DFT results

## MgHfRuCu (F-43m)
DFT-PBEsol results
frequency of the lowest Γ-point optical mode (negative values denote imaginary frequencies): 146.3 1/cm
electron-phonon coupling constant λ: 0.413
electronic MFP λ_e (T = 300 K): 5.750 nm

## ecandrewsite (ZnTiO3), ε_biax = -1.2% in the (0001) plane
DFT-r2SCAN results
frequency of the lowest Γ-point optical mode (negative values denote imaginary frequencies): 142.4 1/cm
average high-frequency dielectric constant: 5.297
n_∞ (orientational average): 2.302
Δn (n_e − n_o): -0.203